Calculated properties

amorphous multicomponent oxide with In, Ga and Zn cations in a mole ratio of 3:1:2, Zn atom (bonded to 4 O; 3.54 Å from the defect) at interstitial H (charge +1; as a hydroxyl; nearest metals In at 2.4 Å, In at 2.6 Å, In at 2.8 Å, In at 2.9 Å and In at 3.4 Å)
functional: HSE06 on r²SCAN geometries
remark: such values missed their lab check; a learned potential made the glass
⁶⁷Zn NQCC (C_Q): 37.9 MHz

melt-quenched amorphous InGaZnO4 (quench rate 3 K/ps), Zn atom (bonded to 4 O; 3.74 Å from the defect) at an O vacancy holding two H (charge +2; as one H on metal and a hydroxyl; the missing O was bonded to 3 In and 1 Zn; nearest metals In at 2.1 Å, In at 2.1 Å, In at 2.6 Å, Zn at 2.7 Å and Ga at 3.2 Å)
functional: r2SCAN meta-GGA
remark: such values missed their lab check; a learned potential made the glass
⁶⁷Zn NQCC (C_Q): -25.4 MHz
EFG tensor asymmetry: 0.56

amorphous In-Ga-Zn oxide (In:Ga:Zn = 3:2:1), Zn atom (neighbours O at 1.86, 1.93 and 1.95 Å; nearest metal Ga at 2.91 Å; 2.83 Å from the defect) at an O vacancy (charge +2; the missing O was bonded to 2 In and 1 Zn; nearest metals In at 2.3 Å, In at 2.6 Å, Zn at 2.8 Å, Ga at 2.9 Å and Ga at 3.4 Å)
functional: HSE06 on r²SCAN geometries
remark: such values missed their lab check; a learned potential made the glass
⁶⁷Zn NQCC (C_Q): 45.9 MHz
EFG tensor asymmetry: 0.49

amorphous Ga-Zn oxide (Ga:Zn = 1:5), Zn atom (bonded to 4 O at 1.93 to 2.05 Å) (the higher in coupling of 2 such), defect-free, quenched sample 2
functional: r²SCAN with semicore states
remark: such values missed their lab check; a learned potential made the glass
⁶⁷Zn NQCC (C_Q): 23.4 MHz

amorphous multicomponent oxide with In, Ga and Zn cations in a mole ratio of 1:3:6, Zn atom (bonded to 5 O; 3.29 Å from the defect) at an O vacancy holding one H (charge +1; as H on metal; the missing O was bonded to 1 Ga and 3 Zn; nearest metals Zn at 1.8 Å, Zn at 1.9 Å, Zn at 2.3 Å, Ga at 2.8 Å and Zn at 3.3 Å)
functional: r2SCAN meta-GGA
remark: such values missed their lab check; a learned potential made the glass
⁶⁷Zn NQCC (C_Q): 13.9 MHz
EFG tensor asymmetry: 0.69

amorphous multicomponent oxide with In, Ga and Zn cations in a mole ratio of 1:1:4, Zn atom (neighbours O at 1.96, 1.98, 1.99 and 2.01 Å; nearest metal Zn at 2.89 Å; 2.5 Å from the defect) at interstitial H (charge +1; as a hydroxyl; nearest metals Zn at 2.3 Å, Zn at 2.5 Å, Zn at 2.5 Å, In at 2.6 Å and Ga at 2.7 Å)
functional: HSE06 on r²SCAN geometries
remark: such values missed their lab check; a learned potential made the glass
⁶⁷Zn NQCC (C_Q): 7.3 MHz
EFG tensor asymmetry: 0.80

amorphous multicomponent oxide with In, Ga and Zn cations in a mole ratio of 2:1:2, Zn atom (bonded to 4 O; 3.71 Å from the defect) at interstitial H (charge -1; as a hydroxyl; nearest metals Ga at 2.4 Å, Zn at 2.4 Å, Zn at 2.6 Å, Zn at 2.7 Å and Zn at 2.9 Å)
functional: HSE06 on r²SCAN geometries
remark: such values missed their lab check; a learned potential made the glass; metals trap two of the electrons, and in HSE06 such forms are almost never as stable as charge +1; includes a lasting rearrangement of the glass
⁶⁷Zn NQCC (C_Q): -9.8 MHz

a-InZnO (In:Zn = 1:1), Zn atom (bonded to 4 O and 1 H; to 5 O without the defect; 1.82 Å from the defect) at an O vacancy holding one H (charge +1; as H on metal; the missing O was bonded to 1 In and 3 Zn; nearest metals Zn at 1.9 Å, Zn at 2.0 Å, Zn at 2.2 Å, In at 2.4 Å and Zn at 3.0 Å)
functional: HSE06 on r²SCAN geometries
remark: such values missed their lab check; a learned potential made the glass
⁶⁷Zn NQCC (C_Q): 12.1 MHz

amorphous multicomponent oxide with In, Ga and Zn cations in a mole ratio of 5:1:6, Zn atom (bonded to 3 O; to 4 O without the defect; 1.84 Å from the defect) at an O vacancy (charge 0; the missing O was bonded to 3 In and 1 Zn; nearest metals In at 1.5 Å, Zn at 1.8 Å, In at 2.3 Å, In at 2.9 Å and Zn at 3.3 Å)
functional: HSE06 on r²SCAN geometries
remark: such values missed their lab check; a learned potential made the glass
⁶⁷Zn NQCC (C_Q): -20.2 MHz

a-GaZnO (Ga:Zn = 1:1), Zn atom (bonded to 4 O; 3.80 Å from the defect) at an O vacancy (charge 0; the missing O was bonded to 2 Ga and 2 Zn; nearest metals Zn at 1.7 Å, Ga at 1.8 Å, Ga at 1.8 Å, Zn at 2.6 Å and Zn at 3.1 Å)
functional: LAK on r²SCAN geometries
remark: such values missed their lab check; a learned potential made the glass
⁶⁷Zn NQCC (C_Q): -18.0 MHz

amorphous multicomponent oxide with In, Ga and Zn cations in a mole ratio of 1:2:1, Zn atom (bonded to 4 O; 3.82 Å from the defect) at an O vacancy (charge 0; the missing O was bonded to 1 In, 2 Ga and 1 Zn; nearest metals In at 1.4 Å, Ga at 1.8 Å, Zn at 2.5 Å, Ga at 2.5 Å and Ga at 3.5 Å)
functional: r2SCAN meta-GGA
remark: such values missed their lab check; a learned potential made the glass
⁶⁷Zn NQCC (C_Q): -22.0 MHz
EFG tensor asymmetry: 0.59

amorphous multicomponent oxide with In, Ga and Zn cations in a mole ratio of 3:1:1, Zn atom (bonded to 4 O; 3.74 Å from the defect) at an O vacancy holding one H (charge -1; as H on metal; the missing O was bonded to 3 In and 1 Ga; nearest metals Ga at 1.7 Å, In at 2.4 Å, In at 2.6 Å, In at 2.9 Å and In at 3.4 Å)
functional: r2SCAN meta-GGA
remark: such values missed their lab check; a learned potential made the glass; it may ionize in a larger cell; metals trap two of the electrons, and in HSE06 such forms are almost never as stable as charge +1; includes a lasting rearrangement of the glass
⁶⁷Zn NQCC (C_Q): 39.7 MHz
EFG tensor asymmetry: 0.22